{"formula": "ordered Cs₀.₂₅Rb₀.₇₅AsO₂", "sg": "Pm", "xc": "DFT-r2SCAN", "ΔE_mix vs. Pbcm RbAsO₂ and Pbcm CsAsO₂ [meV/atom]": 5.161}